Task: estimate the r2SCAN + one-dimensional multiphonon theory with HSE06 coupling result for a hydrogen interstitial (H_i) in 3C-carborundum (net spin 1 μB at charge 0 and 0 μB at charge -1, in a metastable form at charge 0) (remark: one charge is never the lowest (negative U); from an extrapolated curve; other routes probably dominate; such values missed their lab check badly, and real capture can be far faster).
Answer: direct multiphonon hole capture cross-section at 300 K, charge state -1 4.2e-20 cm²